Calculated properties

We ran PET-OMAD-S (machine-learned potential) on cubic Hf6GeSi [Pm-3] and found that its polycrystalline longitudinal elastic wave velocity v_l is 3.815 km s⁻¹, its transverse wave speed c_T in a polycrystalline solid is 2.035 km s⁻¹ and its Debye temperature (elastic) is 252.7 K.
When monoclinic Ca2MnSbO6 [C2/m] is calculated with r2SCAN (remark: not the ground state), the V/N is 12 Å³/atom.
When MgSn2Bi2 [R-3m] is calculated with r2SCAN, the formation energy from the elements is 0.0 eV/atom.
We ran r2SCAN on monoclinic HfNi3Si4 [Pm] ((010) plane strained biaxially by -4.5%) and found that its DOS within ~0.2 eV of E_F is 0.443 states/eV per atom, its strain energy is 48.54 meV atom⁻¹ and its average in-plane normal stress (+ tensile, − compressive) is -12.48 GPa.
We ran HSE12 on cubic LiNbIrAl [F-43m] and found that its V/N is 14 Å³/atom.
We ran r2SCAN on tetragonal K2CAs2 [I4/mmm] and found that its hole effective mass (harmonic mean over directions) is 0.667 m_e.
When Fe3Ni5 [P4/mmm] is calculated with r2SCAN, the DOS within ~0.2 eV of E_F is 0.616 states/eV per atom, the spin polarization around the Fermi energy is -57.68 % and the maximum site-projected spin moment is 2.926 μ_B.
When triclinic C48H20Cl4 [P-1] is calculated with HSE06+D3(BJ), the computed E_gap is 2.7 eV.